Calculations on inverse perovskite InSc3C (geometry optimized at the r²SCAN level) with LAK + Boltzmann transport with a constant relaxation time (remark: the same calculation in r2SCAN missed its lab check on Hall coefficients for a constant mean free path; its Fermi surface is small, so slight doping could change this greatly) yield an ordinary Hall coefficient for ω_cτ ≪ 1 at 295 K (R_H < 0 for electrons) of -119 ×10⁻¹⁰ m³/C.
Calculations on the gas-phase reaction Sc(OiPr)3 + NH3 → Sc(NH2)(OiPr)2 + iPrOH with transition-state theory on r2SCAN-D4//PBE0-D3(BJ) (remark: not checked against measurements; the saddle lies below the separated products; the reactants first form a complex; the barrier from the reactants' complex may be much higher) yield a decadic logarithm of the rate per molecule (s⁻¹) at T = 200 °C with 100 Pa of the co-reactant of -0.1, a decadic logarithm of the rate per molecule (s⁻¹) at T = 300 °C with 100 Pa of the co-reactant of 1.4 and a decadic logarithm of the rate per molecule (s⁻¹) at T = 400 °C with 100 Pa of the co-reactant of 2.5.
Calculations on the aqueous cleavage of the Sb-O bond of Sb(OH)2-OSb(OH)2 (a cluster model of the native oxide of a III-V compound of Sb) by OH⁻ (3 added explicit waters, c(etchant) = 1 mol/L, along the associative path) with PBE0-D3(BJ)/SMD//B3LYP-D4 (remark: this method missed its lab check) yield an overall free-energy barrier ΔG‡ (25 °C, largest climb from the reactants or any earlier minimum) of 22.2 kJ mol⁻¹ and a log10 of the Eyring rate constant per bond (s⁻¹) at 25 °C and 1 M etchant of 8.9.
With PBEsol on rescaled r2SCAN geometries (VASP), we obtain for Sb-site Sn at the (111) ISF in aluminium antimonide (AlSb) [F-43m] (charge state -1, relative to its bulk site on the lower-energy side of the polar fault) (remark: not checked against measurements; uncertain by about 0.005 eV from the potential step across the fault) a relative energy of the site in a hexagonally stacked layer 0.5 Å from the fault centre towards the anion-terminated face of 0.008 eV, an E_seg (hexagonal stacking, 3.1 Å from the fault midplane toward the cation face) of 0.005 eV and a relative energy of the site in a cubic-stacked layer 4.0 Å from the fault centre towards the anion-terminated face of 0.004 eV.
Calculations on an In atom (with a share of the trapped electrons; neighbours O at 2.08, 2.17, 2.27 and 2.54 Å; nearest metal Ga at 2.61 Å; 1.46 Å from the defect) at an O vacancy (charge 0; the missing O was bonded to 2 In and 1 Ga; nearest metals In at 1.5 Å, Ga at 1.9 Å, Zn at 3.0 Å, In at 3.1 Å and Ga at 3.4 Å) in low-density non-crystalline InGaZnO4 (mass density 4.75 g/cm³) with r2SCAN meta-GGA (remark: not checked against measurements; a learned potential made the glass; includes a lasting rearrangement of the glass; with the core hole its sign may differ) yield an initial-state In 1s core-level binding energy shift relative to the In average in the defect-free film of 0.16 eV and an initial-state contribution to the In 1s binding energy shift, referenced to the same atom with no defect present of 0.13 eV.
Calculations on an O atom (bonded to C, and to Al of the surface) of intact adsorbed MeCHO on am-Al2O3 with a surface OH concentration of 7.2 per nm² (at a coverage of 0.90/nm²) with PBEsol ΔSCF on r2SCAN+rVV10 geometries (remark: one small patch, and a learned potential made the glass; the surface is metastable, as it has a lower form; at best metastable, as a reacted form is lower; less sure, as electrons probably drifted into a level that the hole pulls down) yield an O 1s core ionization energy (relative to the vacuum level of the surface with no adsorbate, calibrated using one experimental peak) of 538.74 eV and a binding energy offset of the oxygen 1s photoemission peak from the substrate's own peak of 2.70 eV.
With scalar-relativistic r2SCAN, we obtain for the isolated neutral C–Zn diatomic system (best candidate found for the electronic ground state) a ΔE from the lowest to the next-lowest electronic configuration found at R = 1 Å of 0.13 eV, a ΔE from the lowest to the next-lowest electronic configuration found at R = 1.1 Å of 0.44 eV and a ΔE from the lowest to the next-lowest electronic configuration found at R = 1.2 Å of 0.78 eV.
Calculations on a kink in a ledge lying along [011] on the (100) surface plane of nickel (Ni) [Fm-3m] (for the nickel atom having 11 neighbors in a 2.94 Å radius, on the unreconstructed high-index (11 -2 1) face with one kink every 7.3 Å and 9.0 Å wide terraces) with DFT (PBEsol) yield an outward relaxation perpendicular to the vicinal surface relative to the bulk-terminated position of 0.03 Å, a mean bond strain with respect to the bulk crystal of -0.6 %, a centre of gravity of the occupied d states referenced to the Fermi energy of -2.06 eV and a local magnetic moment of 0.65 Bohr magnetons.
With RPBE//r2SCAN+rVV10, we obtain for the reaction H* + H* → H2(g) (recombinative desorption; both atoms leave one Ge atom) with both atoms from the first of two neighbouring top atoms that aren't dimerised (GeH-H and GeH-H) on H-covered Si(001)-2×1, with its top three layers of Ge (2.36 nm² simulation cell) (remark: r2SCAN+rVV10 missed its lab check on barriers) an E_a of 1.56 eV and a reverse reaction barrier relative to the adsorbed product state of 0.72 eV.
With r2SCAN+rVV10, we obtain for bis(ethylcyclopentadienyl)ruthenium adsorbed on a full inhibitor layer of acetylacetone (enol) (bound by Hacac + OH* → C5H7O2* + H2O; 2.8 per nm²), less one molecule per cell, on Co native oxide surface model: wurtzite CoO(0001), 5.7 OH/nm², all bridging (1.40 nm² periodic slab model) (remark: not checked against measurements) an E_ads of the molecule (negative = bound) of -0.88 eV.
With RPBE ΔSCF on r2SCAN+rVV10 geometries, we obtain for a surface Mo atom (bonded to H, O and 10 Mo; 1.2 Å below the adsorbate-free surface's top heavy atom; one of 2 alike) beside reacted AsH3 (split into AsH (on Mo) and 2 × H (on Mo)) on half-monolayer (2×1) phase of O in triply coordinated sites on Mo(110) (at a coverage of 0.89/nm²) (remark: its lab check passed, but had no case like this; other products may be lower) a Mo 3d5/2 binding energy (referenced to the Fermi level, calibrated to one measured line) of 228.01 eV and a binding energy offset of the molybdenum 3d5/2 photoemission peak from the substrate's own peak of 0.11 eV.
Calculations on Si-doped polar orthorhombic (Pca2_1) ZrO2 with Si on 3.12% of the cation sites and uncompensated vacancies on 1.56% of the O sites (stress-free, single Zr31SiO63 special quasirandom structure, lowest-barrier path found without constraints for polarization reversal in 32 formula units) with r2SCAN+rVV10 (remark: the saddle is unconfirmed) yield a transition-state volume per cation of 33.70 Å³ and a calculated energy band gap (at the transition state) of 1.40 eV.